DFT results

Calculations on Si on Zr's site next to interstitial F in monoclinic ZrO2 (P21/c) (charge -1, C1 symmetry) with RPBE at r2SCAN's lattice yield a silicon–fluorine bond distance in the defect center of 1.552 Å.